DFT results

Al3Ga4N7 in R3m | DFT-PBEsol | ρ: 4.944 g/cm3 | mean nearest-neighbour (NN) spacing: 1.913 Å | a: 3.144 Å | c: 53.90 Å | average of the 4 shortest interatomic distances from the N site: 1.925 Å
WSSe, freestanding sheet, in-plane strain: +0.75%, biaxial | DFT-PBE (remark: doubtful) | electron affinity: 4.24 eV
AlIn5P4As2 in P3m1 | DFT-r2SCAN | atomic volume: 25.7 A^3/atom
LiH in Fm-3m, -3% biaxial strain in the (111) plane, other dimensions held | HSE06@PBE | calculated VBM–CBM gap: 3.93 eV
scheelite NbLaO4, biaxially strained by +2% in the (001) plane | DFT-PBE (remark: doubtful) | CBM effective mass: 3.59 mₑ
MoO2Se in P4/mmm | DFT-PBEsol (remark: doubtful) | average DOS within approximately ±0.2 eV of the Fermi level: 0.187 states/eV per atom | Fermi-surface average of v_F: 4.676 10⁵ m/s
IrLi2O3 in C2/m, [001] axis strained uniaxially by +3% | DFT-PBEsol | longest O bond length in the first coordination shell: 2.451 Å | average transverse strain: -0.913 %
Ge2HfN4 in Pm | DFT (LDA) (remark: doubtful: it includes the strain energy of another functional's geometry) | heat of formation: -0.80 eV/atom
PbSb2O6-type SrSb2O6 in P-31m | HSE06@PBE | calculated smallest valence-to-conduction band gap at the same k-point: 5.032 eV
MgV2F10 in C2/m | PBE+U | total magnetic moment per atom: 0.00 Bohr magnetons per atom
Pb3GeSSe2Te, sheet, +1.5% uniaxial strain along a shortest lattice vector | DFT-PBEsol (remark: doubtful) | ionisation energy: 4.63 eV
Co6HfGe6 in P6/mmm | PET-OMAD-S (machine-learned potential) | atomic volume: 12.7 A^3/atom